First-principles data

BaY2PtO5 (P4/mbm), (001) surface by DFT (r2SCAN) => surface energy 1.58 J/m2
EuCu (No. 221) by DFT (r2SCAN) => net magnetization 3.68 μB per atom